DFT results

formula & case & functional & highest harmonic wavenumber [cm-1] \\
\hline
aqueous [Ni(NH3)(H2O)5]³⁺ & octahedral, doublet & B3LYP-D4/C-PCM with no outer waters & 3771 \\